Computed values

Task: estimate the r2SCAN result for the (101) surface plane of tetragonal ZrAg2 (space group I4/mmm) (terminated by a half layer of Zr, with Ag beneath).
Answer: directionally averaged tensile surface stress 1.2 N/m

Q: What does r2SCAN give for the (111) surface of MnV4Se8 (space group F-43m) (ending in V over 3 Se, from the bulk band edges)?
A: The electron affinity χ is 3.96 eV.

Task: estimate the r²SCAN+rVV10 with HSE06 band edges result for a Hf self-interstitial in orthorhombic HfSnS3 (space group Pnma) (at the chemical potential limit most favorable to the defect) (remark: further charges may be stable).
Answer: defect formation energy with EF halfway between the VBM and CBM 2.08 eV

Q: What does r²SCAN+rVV10 with HSE06 band edges give for an As-site vacancy in tetragonal ordered Mg0.5Cd0.5GeAs2 (space group I-4) (at the chemical potential limit most favorable to the defect)?
A: The formation energy at the VBM for charge state +3 is 2.46 eV, the formation energy at the VBM for charge state +2 is 2.26 eV, the formation energy at the VBM for charge state +1 is 1.88 eV, the formation energy at the VBM for charge state 0 is 2.14 eV, the formation energy at the VBM for charge state -1 is 2.53 eV and the formation energy at the VBM for charge state -2 is 3.94 eV.

Task: estimate the HSE06 result for H at an interstitial site in kyanite-type Al2GeO5.
Answer: (-/+) thermodynamic transition level above the valence band edge 4.51 eV and (-/+) thermodynamic transition level below the conduction band edge 1.53 eV

Q: What does HSE06 give for the (110) surface plane of orthorhombic MgBeO2 (space group Pna21) (BeO-terminated, with BeO beneath, from the bulk band edges)?
A: The ionization potential is 8.53 eV.

Task: estimate the r2SCAN result for a neutral Li-site vacancy in hexagonal Li2Pd (space group P6/mmm) (Li-rich conditions) (remark: Another defect let the crystal relax to a form that is 4 meV per atom lower, so the crystal may be unstable, though in a metal so small a gain may come from the sampling of k-points).
Answer: unrelaxed formation energy E_f 1.02 eV and change in net magnetisation 0.0 μ_B

Task: estimate the r2SCAN result for the (121) surface plane of orthorhombic Li3AuS2 (space group Ibam) (terminated by a half layer of Au, with Li beneath, from the bulk band edges).
Answer: electron affinity χ 2.23 eV

Task: estimate the r2SCAN result for a self-localized hole in trigonal FrSc(SeO4)2 (space group P-3).
Answer: self-trapping energy 1.12 eV, energy level above the valence band maximum 2.66 eV and strain energy of the distorted lattice 1.54 eV

Q: What does r²SCAN+rVV10 with HSE06 band edges give for Te on the Se site in cubic ordered CdTe0.875Se0.125 (space group F-43m) (at the chemical potential limit most favorable to the defect) (remark: Its formation energy is below zero at every Fermi level, so either the crystal takes up this defect in bulk, or a competing phase that would limit it isn't listed)?
A: The formation energy at the VBM for charge state 0 is -0.13 eV.

Q: What does r²SCAN with HSE06 band edges give for a P self-interstitial in luzonite-type In0.25Ga0.75P (at the chemical potential limit most favorable to the defect)?
A: The defect formation energy with EF halfway between the VBM and CBM is 3.35 eV.

Q: What does r²SCAN+rVV10 with HSE06 band edges give for Ni on In's site in wurtzite InAs (space group P63mc) (in the growth that favours it most)?
A: The defect formation energy with EF halfway between the VBM and CBM is 1.76 eV.

Q: What does r2SCAN give for the (001) surface plane of tetragonal SCBO (space group I4/mcm) (terminated by a half layer of Sr, with Cu2B2O6 beneath)?
A: The surface energy per unit area is 0.56 J m⁻².

Q: What does r2SCAN give for the (100) surface plane of orthorhombic ErNiGa (space group Pnma) (Er-terminated, with Ga beneath)?
A: The Er surface-atom displacement along the outward normal, referenced to the slab center is -0.25 Å.

Task: estimate the r2SCAN result for a vacancy of Hf next to interstitial H in HfSiO4 (space group I41/amd).
Answer: association energy for (V_Hf-H_i)^{-} formed from V_Hf^{2-} + H_i^{+} (isolated defects minus complex) 2.63 eV

Task: estimate the r²SCAN+rVV10 result for a self-localized hole in tetragonal ordered MgSn0.5Si0.5As2 (space group I-4) (remark: no self-trapped carrier was found).
Answer: self-trapping energy 0.00 eV